Computed values

According to HSE06, a nearest-neighbor Sn_Ga–Cd_Ga pair in GaN (gallium nitride) (most stable configuration of each charge state) (remark: not checked against measurements) has an ε(+1/0) − E_VBM at ΔV/V = -1.5% (hydrostatic) of 0.098 eV, an ε(+1/0) − E_VBM at ΔV/V = +1.5% (hydrostatic) of 0.122 eV, a defect level E(+1/0) − E_v, (001) biaxial strain of +2% of 0.148 eV, an ε(+1/0) − E_VBM for the lowest-energy orientation under [100] uniaxial stress at -1% strain of 0.041 eV and an ε(+1/0) − E_VBM for the lowest-energy orientation under [100] uniaxial stress at +1% strain of 0.106 eV.

According to HSE06, a nearest-neighbor In_Sn–In_Sn pair in rutile SnO2 (most stable configuration of each charge state) (remark: the supercell may bias an open shell's anisotropy; not checked against measurements) has an ε(0/-1) − E_VBM at ΔV/V = -1.5% (hydrostatic) of 0.604 eV, an ε(0/-1) − E_VBM at ΔV/V = +1.5% (hydrostatic) of 0.626 eV, a defect level E(0/-1) − E_v, (001) biaxial strain of -2% of 0.611 eV, a defect level E(0/-1) − E_v, (001) biaxial strain of +2% of 0.628 eV, an ε(0/-1) − E_VBM for the lowest-energy orientation under [100] uniaxial stress at -1% strain of 0.618 eV and an ε(0/-1) − E_VBM for the lowest-energy orientation under [100] uniaxial stress at +1% strain of 0.619 eV.

At the HSE06 level, a nearest-neighbor Li_Be–B_Be pair in bromellite (BeO) (most stable configuration of each charge state) (remark: not checked against measurements) shows an ε(+1/0) − E_VBM at ΔV/V = -1.5% (hydrostatic) of 0.294 eV, an ε(+1/0) − E_VBM at ΔV/V = +1.5% (hydrostatic) of 0.340 eV, a defect level E(+1/0) − E_v, (001) biaxial strain of -2% of 0.290 eV, a defect level E(+1/0) − E_v, (001) biaxial strain of +2% of 0.265 eV, an ε(+1/0) − E_VBM for the lowest-energy orientation under [100] uniaxial stress at -1% strain of 0.337 eV and an ε(+1/0) − E_VBM for the lowest-energy orientation under [100] uniaxial stress at +1% strain of 0.306 eV.

According to HSE06, a nearest-neighbor W_Hf–Al_Zr pair in HfZrO4 (hafnium zirconium oxide) [Pc] (ordered alloy, ground-state structure in each charge state) (remark: the supercell may bias an open shell's anisotropy; its two charges lie on unlike sites or axes; not checked against measurements) has an ε(0/-1) − E_VBM at ΔV/V = -1.5% (hydrostatic) of 3.847 eV, an ε(0/-1) − E_VBM at ΔV/V = +1.5% (hydrostatic) of 3.709 eV, a defect level E(0/-1) − E_v, (001) biaxial strain of -2% of 3.941 eV, a (0/-1) charge transition level above the VBM at -1% strain under uniaxial stress along [100] of 3.794 eV and a (0/-1) charge transition level above the VBM at +1% strain under uniaxial stress along [100] of 3.750 eV.

According to HSE06, a nearest-neighbor Mg_Si–Hf_Si pair in beta-Si3N4 (most stable configuration of each charge state) (remark: the supercell may bias an open shell's anisotropy; not checked against measurements) has an ε(-1/-2) − E_VBM at ΔV/V = -1.5% (hydrostatic) of 1.592 eV, an ε(-1/-2) − E_VBM at ΔV/V = +1.5% (hydrostatic) of 1.533 eV, a defect level E(-1/-2) − E_v, (001) biaxial strain of -2% of 1.482 eV, a defect level E(-1/-2) − E_v, (001) biaxial strain of +2% of 1.652 eV, an ε(-1/-2) − E_VBM for the lowest-energy orientation under [100] uniaxial stress at -1% strain of 1.581 eV and an ε(-1/-2) − E_VBM for the lowest-energy orientation under [100] uniaxial stress at +1% strain of 1.621 eV.

At the HSE06 level, C on N's site next to C on N's site in wurtzite AlN [P63mc] (in its lowest form at each charge) (remark: not checked against measurements) shows an ε(0/-1) − E_VBM at ΔV/V = -1.5% (hydrostatic) of 1.864 eV, an ε(0/-1) − E_VBM at ΔV/V = +1.5% (hydrostatic) of 1.771 eV, a defect level E(0/-1) − E_v, (001) biaxial strain of -2% of 1.932 eV, a defect level E(0/-1) − E_v, (001) biaxial strain of +2% of 1.673 eV, an ε(0/-1) − E_VBM for the lowest-energy orientation under [100] uniaxial stress at -1% strain of 1.846 eV and an ε(0/-1) − E_VBM for the lowest-energy orientation under [100] uniaxial stress at +1% strain of 1.797 eV.

At the HSE06 level, C on Al's site next to Zn on Al's site in alpha-Al2O3 [R-3c] (in its lowest form at each charge) (remark: the supercell may bias an open shell's anisotropy; not checked against measurements) shows an ε(0/-1) − E_VBM at ΔV/V = -1.5% (hydrostatic) of 5.147 eV, an ε(0/-1) − E_VBM at ΔV/V = +1.5% (hydrostatic) of 5.215 eV, a defect level E(0/-1) − E_v, (001) biaxial strain of -2% of 5.004 eV, a defect level E(0/-1) − E_v, (001) biaxial strain of +2% of 5.142 eV, an ε(0/-1) − E_VBM for the lowest-energy orientation under [100] uniaxial stress at -1% strain of 5.147 eV and an ε(0/-1) − E_VBM for the lowest-energy orientation under [100] uniaxial stress at +1% strain of 5.182 eV.

According to HSE06, a nearest-neighbor O_i–Mo_In pair in bixbyite In2O3 [Ia-3] (most stable configuration of each charge state) (remark: not checked against measurements) has an ε(+3/+1) − E_VBM at ΔV/V = -1.5% (hydrostatic) of 1.120 eV, an ε(+3/+1) − E_VBM at ΔV/V = +1.5% (hydrostatic) of 1.198 eV, a defect level (+3/+1) above E_v with -2% biaxial strain in the (001) plane, in the energetically preferred orientation of 1.103 eV, a defect level (+3/+1) above E_v with +2% biaxial strain in the (001) plane, in the energetically preferred orientation of 1.187 eV, an ε(+3/+1) − E_VBM for the lowest-energy orientation under [110] uniaxial stress at -1% strain of 1.131 eV and an ε(+3/+1) − E_VBM for the lowest-energy orientation under [110] uniaxial stress at +1% strain of 1.161 eV.

According to HSE06, Bi on Y's site in cubic Y2O3 [Ia-3] (in its lowest form at each charge) (remark: not checked against measurements) has an ε(+2/0) − E_VBM at ΔV/V = -1.5% (hydrostatic) of 1.874 eV, an ε(+2/0) − E_VBM at ΔV/V = +1.5% (hydrostatic) of 1.769 eV, a defect level (+2/0) above E_v with -2% biaxial strain in the (001) plane, in the energetically preferred orientation of 1.859 eV, a defect level (+2/0) above E_v with +2% biaxial strain in the (001) plane, in the energetically preferred orientation of 1.694 eV, an ε(+2/0) − E_VBM for the lowest-energy orientation under [110] uniaxial stress at -1% strain of 1.832 eV and an ε(+2/0) − E_VBM for the lowest-energy orientation under [110] uniaxial stress at +1% strain of 1.801 eV.

At the HSE06 level, a nearest-neighbor V_C–Ti_Si pair in 4H-SiC (most stable configuration of each charge state) (remark: not checked against measurements) shows an ε(+2/+1) − E_VBM at ΔV/V = -1.5% (hydrostatic) of 0.850 eV, an ε(+2/+1) − E_VBM at ΔV/V = +1.5% (hydrostatic) of 0.877 eV, a defect level E(+2/+1) − E_v, (001) biaxial strain of -2% of 0.636 eV, a defect level E(+2/+1) − E_v, (001) biaxial strain of +2% of 0.887 eV, an ε(+2/+1) − E_VBM for the lowest-energy orientation under [100] uniaxial stress at -1% strain of 0.757 eV and an ε(+2/+1) − E_VBM for the lowest-energy orientation under [100] uniaxial stress at +1% strain of 0.848 eV.

At the HSE06 level, Ca on La's site next to Hf on Al's site in rhombohedral LaAlO3 [R-3c] (in its lowest form at each charge) (remark: rough, as the host's stress is far from linear; the supercell may bias an open shell's anisotropy; depends on the cell's size; not checked against measurements) shows an ε(+1/0) − E_VBM at ΔV/V = -1.5% (hydrostatic) of 0.192 eV, an ε(+1/0) − E_VBM at ΔV/V = +1.5% (hydrostatic) of 0.231 eV and an ε(+1/0) − E_VBM for the lowest-energy orientation under [100] uniaxial stress at -1% strain of 0.087 eV.